First-principles data

InAl$_{2}$As$_{3}$ [Imm2, no. 44] by DFT-LDA -> hole mass (harmonic mean over directions) 0.180 m_e
BaSrScFeO6 [F-43m] by HSE06 hybrid DFT (remark: not the ground state; doubtful) -> hole mass (harmonic mean over directions) 1.197 m_e
Ga2AlP3 [Cm] by PBEsol+D3 -> hole mass (harmonic mean over directions) 0.246 m_e
B$_{2}$Al$_{4}$As$_{5}$P [P3m1, no. 156] by DFT (PBEsol) (remark: doubtful: the gap is so narrow that the bands may be inverted) -> hole mass (harmonic mean over directions) 0.234 m_e
Cs$_{2}$AuCuTe$_{2}$ [C2/m, no. 12] by DFT-LDA -> hole mass (harmonic mean over directions) 0.485 m_e
WInO$_{4}$ [P$\bar{3}$m1, no. 164], (10$\bar{1}$0)-plane biaxial strain: -3%, cell clamped out of plane by DFT (PBEsol) (remark: doubtful) -> hole mass (harmonic mean over directions) 3.241 m_e
Na2AlH5 [P4/mmm] by DFT (PBEsol) -> hole mass (harmonic mean over directions) 0.897 m_e, shear modulus (Hill average) 8.51 GPa, Young's modulus (Hill average) 22.90 GPa, elastic constant C11 51.78 GPa, elastic constant C12 0.96 GPa
BaIn$_{2}$O$_{4}$ [P2$_{1}$/m, no. 11], -1.6% equibiaxial strain in (100) by DFT (PBEsol) -> hole mass (harmonic mean over directions) 1.270 m_e, energy relative to the unstrained cell 5.666 meV/atom, mean in-plane stress, positive in tension -3.487 GPa